First-principles data

1T-HfS2, potassium interstitial / HSE06 / distance from the K atom to its nearest neighbour, S (charge +1): 2.76 Å